1. GaAl5N3P3 (P3m1): PET-OMat-S (machine-learned potential) shear modulus (Hill average) 58.39 GPa, Young's modulus (Hill average) 148.9 GPa, elastic constant C11 181.6 GPa, elastic constant C12 59.35 GPa, elastic constant C13 74.42 GPa, elastic constant C33 224.4 GPa
2. CsK3H3Br (Pmmm): PET-MAD-S 1.6 (machine-learned potential) shear modulus (Hill average) 6.84 GPa, Young's modulus (Hill average) 17.46 GPa, highest zone-centre vibration of the computed cell 702.4 cm⁻¹, Poisson's ratio (Hill average) 0.277, longitudinal speed of sound in a polycrystal 3.061 km/s, transverse speed of sound in a polycrystal 1.701 km/s
3. InGa5As6 (R3): PET-MAD-S 1.6 (machine-learned potential) shear modulus (Hill average) 37.40 GPa, Young's modulus (Hill average) 93.26 GPa, elastic constant C11 116.2 GPa, elastic constant C12 40.92 GPa, elastic constant C13 25.45 GPa, elastic constant C33 136.5 GPa
4. Na5H4F (C2/m): SevenNet-l3i5 (machine-learned potential) shear modulus (Hill average) 17.72 GPa, Young's modulus (Hill average) 42.87 GPa, Poisson's ratio (Hill average) 0.210, longitudinal speed of sound in a polycrystal 5.457 km/s, transverse speed of sound in a polycrystal 3.308 km/s, elastic Debye temperature 450.0 K
5. Cd3Mg2STe4 (R3m): PET-OMAD-S+D3(BJ) (machine-learned potential) shear modulus (Hill average) 12.04 GPa, Young's modulus (Hill average) 33.10 GPa, elastic constant C11 63.57 GPa, elastic constant C12 34.96 GPa, elastic constant C13 32.10 GPa, elastic constant C33 70.89 GPa
6. SrSnO3 (R-3): GGA-PBEsol shear modulus (Hill average) 47.03 GPa, Young's modulus (Hill average) 124.6 GPa, elastic constant C11 212.5 GPa, elastic constant C12 115.7 GPa, elastic constant C13 71.05 GPa
7. D022 MoNi3: MACE-MPA-0 (machine-learned potential) shear modulus (Hill average) 104.5 GPa, Young's modulus (Hill average) 275.8 GPa, elastic constant C11 340.3 GPa, elastic constant C12 212.0 GPa, elastic constant C13 200.5 GPa, elastic constant C33 382.8 GPa
8. SrNiGeZn2 (Cmcm): MACE-MPA-0 (machine-learned potential) shear modulus (Hill average) 25.04 GPa, Young's modulus (Hill average) 65.67 GPa, Poisson's ratio (Hill average) 0.311, longitudinal speed of sound in a polycrystal 3.907 km/s, transverse speed of sound in a polycrystal 2.045 km/s, elastic Debye temperature 253.5 K